Calculated properties

Q: What does PET-OMat-S (machine-learned potential) give for InAlGa2P3As (Pm, no. 6)?
A: The incompressibility is 68 GPa.

Q: What does HSE06+D3(BJ) give for Pt2PdTeSe5 (Cm, no. 8)?
A: The DOS near EF (about ±0.4 eV) is 0.208 states/eV per atom and the mixing energy relative to Pt2PdTe6 and Pt2PdSe6 in the P-31m structure is 9.185 meV per atom.

Q: What does r²SCAN give for P_{Ga}^0 (site 6 of 8) in ordered GaP0.25As0.75 (P3m1, no. 156) (48-atom host supercell)?
A: The net spin magnetization integrated over the cell is 0.000 μ_B and the largest local spin magnetic moment μ_spin is 0.000 μ_B.

Task: estimate the PET-OMat-S+D3(BJ) (machine-learned potential) result for W3Se4STe (Cm, no. 8).
Answer: incompressibility 56 GPa

Task: estimate the TASK result for As substituting for N in AgH4WNS4 (I-4) (1 in 4).
Answer: calculated largest gap near EF 2.308 eV and calculated E_LUMO − E_HOMO 2.308 eV

Task: estimate the MVS result for a (001) film of CaCrO3 (thickness: approx. 8 Å) (remark: not the ground state).
Answer: E_vac − EF 5.1 eV

Task: estimate the rVV10 result for Bi5SbS4Te5 (P3m1, no. 156).
Answer: lattice constant a 4.297 Å and cell parameter along the c axis 29.50 Å

Task: estimate the PET-OMat-S (machine-learned potential) result for Cs2PtCl2Br2 (Pmm2, no. 25).
Answer: incompressibility 8 GPa

Q: What does LDA give for O_{F} (2-fold site) in Rb2TiF5 (P4/mmm, no. 123) (1 out of 20)?
A: The DOS near EF (about ±0.4 eV) is 0.354 states/eV per atom, the spin polarization near the Fermi level is 86.60 %, the net spin magnetization integrated over the cell is 3 μ_B and the largest local spin magnetic moment μ_spin is 0.796 μ_B.

Task: estimate the HSE result for BaCoF6 (R-3m, no. 166).
Answer: calculated band-gap energy 2.8 eV

Q: What does HSE give for Mg2ScZn (110) (P4mm, no. 99) (d_slab = 13.3 Å)?
A: The DOS near EF (about ±0.2 eV) is 0.485 states/eV per atom.

Task: estimate the HSE result for Be2PN3 (Cmc2_1, no. 36).
Answer: calculated largest gap near EF 6.340 eV and calculated E_LUMO − E_HOMO 6.340 eV

Q: What does GGA-PBEsol give for Bi substituting for Ti in HfTi4N4 (I4/m) (1 in 16)?
A: The DOS near EF (about ±0.4 eV) is 0.460 states/eV per atom.

Task: estimate the HSE12 result for Rb2ZrCl4Br2 (101) (I4/m, no. 87) (d_slab = 11.9 Å).
Answer: VBM depth below vacuum 7.8 eV

Q: What does MACE-MPA-0 (machine-learned potential) give for VSnO4 (110) (I4_1md, no. 109) (d_slab = 9.2 Å)?
A: The surface energy is 0.9 J m-2.

Task: estimate the r²SCAN result for Cr3Rh4 (100) (C2/m, no. 12) (d_slab = 8.2 Å) (remark: doubtful).
Answer: average nearest-neighbor distance 2.534 Å, film thickness (nucleus to nucleus) 7.927 Å and shortest nearest-neighbor distance 2.494 Å